Calculated properties

With r2SCAN, we obtain for Ti12(PO4)N12 (#217) a bulk modulus B0 of 218 GPa. Calculations on BaAl4 (Cmcm) with r2SCAN yield a charge-current spin polarization Pj (majority spin positive) of 0.00 %, a ħω_p (minimum over directions) of 1.90 eV, a maximum plasma frequency over all directions of 3.29 eV, a ρλ product of 49.0 10⁻¹⁶ Ω m², a best-axis resistivity scaling figure of merit ρ0 × λ of 30.7 10⁻¹⁶ Ω m² and a resistivity–mean free path product along the least favorable axis of 70.3 10⁻¹⁶ Ω m². With r²SCAN+D4, we obtain for PtAu2Se4 (#10) a magnetic moment per atom of 0.00 Bohr magnetons per atom. Calculations on SmDyAl2O6 (#31) with HSE06 (remark: 4f levels left out) yield a calculated band gap of 6.89 eV.